With r2SCAN, we obtain for double perovskite Ca2GaNbO6 a mean vibrational wavenumber of the Ca sublattice of 209 1/cm, a mean vibrational wavenumber of the Ga sublattice of 230 1/cm, a mean vibrational wavenumber of the Nb sublattice of 263 1/cm and a mean vibrational wavenumber of the O sublattice of 423 1/cm.

With r2SCAN, we obtain for Zr5Ge3 in P63/mcm a mean vibrational wavenumber of the Zr sublattice of 167 1/cm and a mean vibrational wavenumber of the Ge sublattice of 179 1/cm.

With r²SCAN+rVV10, we obtain for SeTeZn2 in P-4m2 a mean vibrational wavenumber of the Zn sublattice of 143 1/cm, a mean vibrational wavenumber of the Te sublattice of 122 1/cm and a mean vibrational wavenumber of the Se sublattice of 154 1/cm.

With r2SCAN, we obtain for β-lutetium borate a mean vibrational wavenumber of the Lu sublattice of 127 1/cm, a mean vibrational wavenumber of the B sublattice of 899 1/cm and a mean vibrational wavenumber of the O sublattice of 496 1/cm.

Calculations on Tl2CrO4 in C2/m with r2SCAN yield a mean vibrational wavenumber of the Tl sublattice of 45 1/cm, a mean vibrational wavenumber of the Cr sublattice of 432 1/cm and a mean vibrational wavenumber of the O sublattice of 392 1/cm.

With r²SCAN+rVV10, we obtain for Ba3Cu2Mg2Sb4 in P-3m1 a mean vibrational wavenumber of the Ba sublattice of 83 1/cm, a mean vibrational wavenumber of the Mg sublattice of 220 1/cm, a mean vibrational wavenumber of the Cu sublattice of 110 1/cm and a mean vibrational wavenumber of the Sb sublattice of 107 1/cm.

With r²SCAN+U, we obtain for Ni(VO)2(PO4)2·4H2O in I4/m a mean vibrational wavenumber of the Ni sublattice of 211 1/cm, a mean vibrational wavenumber of the V sublattice of 361 1/cm, a mean vibrational wavenumber of the H sublattice of 1710 1/cm, a mean vibrational wavenumber of the P sublattice of 637 1/cm and a mean vibrational wavenumber of the O sublattice of 482 1/cm.

With r²SCAN+rVV10, we obtain for In2S4Te in I4/m a mean vibrational wavenumber of the In sublattice of 119 1/cm, a mean vibrational wavenumber of the Te sublattice of 97 1/cm and a mean vibrational wavenumber of the S sublattice of 235 1/cm.

Calculations on Br6CdPb2 in P-3 with r²SCAN+rVV10 yield a mean vibrational wavenumber of the Pb sublattice of 59 1/cm, a mean vibrational wavenumber of the Cd sublattice of 89 1/cm and a mean vibrational wavenumber of the Br sublattice of 99 1/cm.

With r2SCAN, we obtain for Rh5Sb5Ta4 in I-4 a mean vibrational wavenumber of the Ta sublattice of 141 1/cm, a mean vibrational wavenumber of the Rh sublattice of 189 1/cm and a mean vibrational wavenumber of the Sb sublattice of 153 1/cm.

Calculations on CuO8P2Zn2 in P-1 with r2SCAN yield a mean vibrational wavenumber of the Cu sublattice of 208 1/cm, a mean vibrational wavenumber of the Zn sublattice of 175 1/cm, a mean vibrational wavenumber of the P sublattice of 637 1/cm and a mean vibrational wavenumber of the O sublattice of 524 1/cm.

With r²SCAN+rVV10, we obtain for P2PtS6 in C2 a mean vibrational wavenumber of the Pt sublattice of 135 1/cm, a mean vibrational wavenumber of the P sublattice of 413 1/cm and a mean vibrational wavenumber of the S sublattice of 264 1/cm.

Calculations on CoPt2O6 in P-31m with r²SCAN+U yield a mean vibrational wavenumber of the Co sublattice of 196 1/cm, a mean vibrational wavenumber of the Pt sublattice of 198 1/cm and a mean vibrational wavenumber of the O sublattice of 478 1/cm.

Calculations on monoclinic lanthanum disulfide with r2SCAN yield a mean vibrational wavenumber of the La sublattice of 111 1/cm and a mean vibrational wavenumber of the S sublattice of 223 1/cm.

Calculations on C8H20Br2CoO6 in P-1 with r²SCAN+rVV10 yield a mean vibrational wavenumber of the Co sublattice of 185 1/cm, a mean vibrational wavenumber of the H sublattice of 1701 1/cm, a mean vibrational wavenumber of the C sublattice of 828 1/cm, a mean vibrational wavenumber of the O sublattice of 504 1/cm and a mean vibrational wavenumber of the Br sublattice of 95 1/cm.

With r2SCAN, we obtain for La2LiO6Re in P21/c a mean vibrational wavenumber of the Li sublattice of 330 1/cm, a mean vibrational wavenumber of the La sublattice of 124 1/cm, a mean vibrational wavenumber of the Re sublattice of 183 1/cm and a mean vibrational wavenumber of the O sublattice of 394 1/cm.

Calculations on Al3B6Ni20 in Fm-3m with r2SCAN yield a mean vibrational wavenumber of the Ni sublattice of 223 1/cm, a mean vibrational wavenumber of the Al sublattice of 268 1/cm and a mean vibrational wavenumber of the B sublattice of 519 1/cm.

With r2SCAN, we obtain for O4SbSc in Cmmm a mean vibrational wavenumber of the Sc sublattice of 289 1/cm, a mean vibrational wavenumber of the Sb sublattice of 236 1/cm and a mean vibrational wavenumber of the O sublattice of 461 1/cm.

Calculations on copper germanium selenide in Cc with r2SCAN yield a first moment of the normalized phonon density of states of 149 1/cm, a Debye temperature from the mean phonon frequency of 285 K, a maximum phonon gap width Δω_max of 18 1/cm, a ZPVE of 27.6 meV atom⁻¹ and a constant-volume specific heat capacity at 298 K of 0.326 kJ/(kg K). Experimentally, Cu2GeSe3 (tetragonal) has a Debye temperature of 168 K (300 K).

With r2SCAN, we obtain for AsKMoO6 in Pnma a mean vibrational wavenumber of the K sublattice of 123 1/cm, a mean vibrational wavenumber of the Mo sublattice of 267 1/cm, a mean vibrational wavenumber of the As sublattice of 327 1/cm and a mean vibrational wavenumber of the O sublattice of 458 1/cm.

With r2SCAN, we obtain for α-lanthanum metaborate a mean vibrational wavenumber of the La sublattice of 139 1/cm, a mean vibrational wavenumber of the B sublattice of 876 1/cm and a mean vibrational wavenumber of the O sublattice of 530 1/cm.

With r2SCAN, we obtain for LaAuO3 in P21/m a mean vibrational wavenumber of the La sublattice of 136 1/cm, a mean vibrational wavenumber of the Au sublattice of 150 1/cm and a mean vibrational wavenumber of the O sublattice of 419 1/cm.

Calculations on monoclinic FeAsO4 in P21/c with r²SCAN+U yield a mean vibrational wavenumber of the Fe sublattice of 263 1/cm, a mean vibrational wavenumber of the As sublattice of 329 1/cm and a mean vibrational wavenumber of the O sublattice of 462 1/cm.

Calculations on Ba2Sn3S8 in C2/m with r²SCAN+rVV10 yield a mean vibrational wavenumber of the Ba sublattice of 87 1/cm, a mean vibrational wavenumber of the Sn sublattice of 134 1/cm and a mean vibrational wavenumber of the S sublattice of 225 1/cm.

With r2SCAN, we obtain for GdO19Ta7 in P-6c2 a mean vibrational wavenumber of the Gd sublattice of 113 1/cm, a mean vibrational wavenumber of the Ta sublattice of 181 1/cm and a mean vibrational wavenumber of the O sublattice of 462 1/cm.

With r²SCAN+rVV10, we obtain for P2Sr2Zn in Ibam a mean vibrational wavenumber of the Sr sublattice of 113 1/cm, a mean vibrational wavenumber of the Zn sublattice of 149 1/cm and a mean vibrational wavenumber of the P sublattice of 222 1/cm.

With r²SCAN+U, we obtain for EuFeTeO6 in P-31c a mean vibrational wavenumber of the Eu sublattice of 117 1/cm, a mean vibrational wavenumber of the Fe sublattice of 257 1/cm, a mean vibrational wavenumber of the Te sublattice of 250 1/cm and a mean vibrational wavenumber of the O sublattice of 437 1/cm.

With r²SCAN+rVV10, we obtain for C10H10MnN8O6 in P-1 a mean vibrational wavenumber of the Mn sublattice of 174 1/cm, a mean vibrational wavenumber of the C sublattice of 928 1/cm, a mean vibrational wavenumber of the O sublattice of 465 1/cm, a mean vibrational wavenumber of the N sublattice of 761 1/cm and a mean vibrational wavenumber of the H sublattice of 1671 1/cm.

Calculations on cesium cobalt trichloride in P63/mmc with r²SCAN+U+rVV10 yield a mean vibrational wavenumber of the Cs sublattice of 56 1/cm, a mean vibrational wavenumber of the Co sublattice of 157 1/cm and a mean vibrational wavenumber of the Cl sublattice of 165 1/cm.

With r²SCAN+U, we obtain for CrHoO6Te in P-31c a mean vibrational wavenumber of the Ho sublattice of 125 1/cm, a mean vibrational wavenumber of the Cr sublattice of 333 1/cm, a mean vibrational wavenumber of the Te sublattice of 263 1/cm and a mean vibrational wavenumber of the O sublattice of 474 1/cm.

With r²SCAN+U+rVV10, we obtain for Br6MoRb in C2/c a first moment of the normalized phonon density of states of 109 1/cm, a Debye temperature from the mean phonon frequency of 208 K, a maximum phonon gap width Δω_max of 24 1/cm, a ZPVE of 20.2 meV atom⁻¹ and a constant-volume specific heat capacity at 298 K of 0.293 kJ/(kg K).

Calculations on B2CLaRh2 in I4/mmm with r2SCAN yield a mean vibrational wavenumber of the La sublattice of 108 1/cm, a mean vibrational wavenumber of the Rh sublattice of 169 1/cm, a mean vibrational wavenumber of the B sublattice of 518 1/cm and a mean vibrational wavenumber of the C sublattice of 577 1/cm.